tetragonal Ca₄Cd (I4/m) | PET-OMAD-S (machine-learned potential) | elastic stiffness coefficient c11 -19.50 GPa | elastic stiffness coefficient c12 47.13 GPa | elastic stiffness coefficient c13 12.93 GPa | elastic stiffness coefficient c33 40.17 GPa | elastic stiffness coefficient c44 14.41 GPa